Calculations on Zn on Si's site next to interstitial Cu in diamond cubic Si (space group Fd-3m) (charge +1, spin 1, about C3v symmetry) with PBEsol on HSE06 geometries (remark: the ground state is unsure; probably depends on the cell's size) yield a net spin on all the Cu atoms of 0.08 electrons, a net spin on all the Si atoms of 1.80 electrons and a net spin on all the Zn atoms of 0.12 electrons.